DFT results

the (10-15) twin boundary in WC-type WC was studied in PBEsol + Landauer transport (remark: the same calculation in r2SCAN missed its lab check on pure metals' clean boundaries; a lower structure may exist), where its specific resistance equals 13.8 fΩ m², its mean electron reflection probability equals 78.2 % and its Landauer conductance per area equals 0.05664 ×10¹⁵ S/m².